Simulation summary

HSE06 (partly with r2SCAN force constants) + T-matrix and Boltzmann transport predicts that the Rh_C defect in 4H-SiC [P63mc] (defects of charge +1 on quasi-cubic C sites of the 4H lattice, mean over crystal directions, ignoring scattering by free carriers) (remark: the same calculation in r2SCAN missed its lab check on dopants that give free carriers; the defect's scattering is probably a little low; rough, as it's largely extrapolated to long waves; from a small supercell, whose images affect the defect strongly) has a phonon thermal conductivity at 300 K and a defect density of 1 × 10²¹ cm⁻³ of 47.3 W/m·K.